Computed values

trigonal Rb2BaO2 (space group No. 164) was studied in r2SCAN+rVV10, where its electron effective mass equals 0.46 electron masses.

Within r2SCAN+rVV10, HAsO3 (space group P21/c) is found to have an electron effective mass of 0.53 electron masses.

Within r2SCAN+rVV10, rhombohedral ordered Rb0.5K0.5I (space group No. 166) is found to have an electron effective mass of 0.34 electron masses.

Within r2SCAN+rVV10, monoclinic C3H9AlCl3P (space group No. 11) is found to have an electron effective mass of 1.60 electron masses.

hexagonal BaSb (space group No. 189) was studied in r2SCAN+rVV10, where its electron effective mass equals 0.22 electron masses.

Within DFT (r2SCAN), rhombohedral Rb2PuTa3O12 (space group No. 166) is found to have an electron effective mass of 2.00 electron masses.

monoclinic Nd3IrO7 (space group No. 14) was studied in DFT (r2SCAN), where its electron effective mass equals 7.20 electron masses.

cubic Cs4SrPu3O12 (space group No. 229) was studied in DFT (r2SCAN), where its electron effective mass equals 3.50 electron masses.

In2AsP (space group I-42d) was studied in r2SCAN+rVV10, where its electron effective mass equals 0.05 electron masses.

monoclinic K3Nd2YSe6 (space group No. 12) was studied in r2SCAN+rVV10, where its electron effective mass equals 0.54 electron masses.

Within DFT (r2SCAN), tetragonal Ba3Sc2O5Te (space group No. 123) is found to have an electron effective mass of 0.61 electron masses.

Within r2SCAN+U, trigonal NaCaUBr6 (space group No. 163) is found to have an electron effective mass of 2.80 electron masses.

monoclinic TlNpBr4 (space group No. 15) was studied in r2SCAN+rVV10, where its electron effective mass equals 28.00 electron masses.

Within r2SCAN+U, triclinic Mg2HfVO6 (space group No. 1) is found to have an electron effective mass of 5.80 electron masses.

Within r2SCAN+rVV10, tetragonal Tl2GeBrCl3 (space group No. 107) is found to have an electron effective mass of 0.31 electron masses.

monoclinic K2CoPt2O6 (space group No. 12) was studied in r2SCAN+U, where its electron effective mass equals 1.80 electron masses.